DFT results

formula; symmetry; case; method; remark; ΔE_sub [eV]
Cr₃Ga₄; C2/m; vanadium-for-Cr substitution (next to 5 Cr and 7 Ga), 1/18 substitution; PET-OMat-S (machine-learned potential); -; -0.48
ZrMnFeP2; I-4m2; Ti substituting for Zr, 1 in 5; DFT-HSE06; -; 1.10
InAl₆P₄As₃; R3m; Si-for-P substitution (SiP) (site 3 of 4), 1/12 substitution; SOGGA; doubtful: it includes the strain energy of another functional's geometry; 2.14
Ca₄MgIn₃; R3̄m; Hg-for-In substitution (HgIn) (14-fold site), 1/12 substitution; DFT-r2SCAN; -; 0.06
MAX-phase Nb₂GaC; -; Cd-for-Ga substitution (CdGa), 1/8 substitution; vdW-DF-cx; doubtful: it includes the strain energy of another functional's geometry; 0.90
Ti2C; I41/amd; Ga substituting for Ti, 1 in 16; DFT-r2SCAN; doubtful: it includes the strain energy of another functional's geometry; 2.11
Ca₉Sn₃O₂; P3̄m1; Cd-for-Ca substitution (CdCa) (14-fold site), 1/18 substitution; DFT-PBEsol; -; 1.83
NbNiSi; P4/nmm; In-for-Si substitution (InSi), 1/8 substitution; DFT-HSE06; doubtful: it includes the strain energy of another functional's geometry; 3.18
CsCl-type PdIn; -; Ca-for-In substitution (CaIn), 1/16 substitution; r2SCAN+SOC; doubtful; -0.63
HfCuAl₅; P4/mmm; Mn-for-Cu substitution (MnCu), 1/4 substitution; DFT-HSE06; -; 0.39
wolframite-type NiMoO4; P2/c; Zr substituting for Ni, 1 in 4; GAM; "not the ground state; doubtful: it includes the strain energy of another functional's geometry"; -6.05
BaMgTe₂O₇; Ama2; Se-for-O substitution (SeO) (site 1 of 5), 1/28 substitution; DFT-r2SCAN; doubtful: the cell isn't fully relaxed; 3.03
CuPbF₆; P1̄; Au-for-Cu substitution (AuCu), 1/4 substitution; MS0; doubtful: it includes the strain energy of another functional's geometry; 3.44
Zn₇S₄Se₃; R3m; As-for-Se substitution (AsSe) (site 1 of 3), 1/9 substitution; optB88-vdW; doubtful: it includes the strain energy of another functional's geometry; 1.93
Sc₄C₂SbP; P6̄m2; As-for-Sb substitution (AsSb), 1/4 substitution; DFT-r2SCAN; -; -0.07
CuAlSTe; I2₁2₁2₁; Co-for-Al substitution (CoAl), 1/8 substitution; DFT-r2SCAN; -; 1.57
Pd₇ZnAs₂Te₂; I4/mmm; Pb-for-As substitution (PbAs), 1/4 substitution; DFT-HSE06; doubtful: it includes the strain energy of another functional's geometry; 0.69
Sc₄IrCo₂; R3̄m; Al-for-Co substitution (AlCo), 1/8 substitution; rVV10; doubtful: it includes the strain energy of another functional's geometry; -0.05
tetragonal SrRuO₃; I4/mcm; Hf-for-Ru substitution (HfRu), 1/8 substitution; DFT-PBEsol; -; -7.69
BaLaCuSe₃; Pnma; Sr-for-La substitution (SrLa), 1/8 substitution; DFT-PBEsol; -; 1.48
zircon-type ScVO₄; -; P-for-vanadium substitution (P_{V}), 1/6 substitution; rSCAN; doubtful: it includes the strain energy of another functional's geometry; -0.28
Hf6N2O; P-31m; P substituting for N, 1 in 6; optB88-vdW; doubtful: it includes the strain energy of another functional's geometry; 2.58
hexagonal perovskite Ba₅Ta₄O₁₅; -; S-for-O substitution (SO) (site 1 of 3), 1/15 substitution; DFT-r2SCAN; -; 3.79
TiVO₃; P1; Pt-for-Ti substitution (Pt_{Ti}) (site 3 of 4), 1/8 substitution; DFT-PBEsol; "not the ground state; doubtful: two programs disagree under PBEsol"; 6.83